formula & symmetry & system & method & quadrupole coupling constant C_Q(²⁷Al) [MHz] & net spin within the atom's Voronoi cell [electrons] \\
\hline
wurtzite AlN & P63mc & Mg on Al's site next to Mg on Al's site, charge -1, spin 1/2, about Cs symmetry, nucleus: Al with 4 N at 1.85 to 1.90 Å, 2.95 Å from the atom with the most spin & r2SCAN on HSE06 geometries & -3.84 & -0.005 \\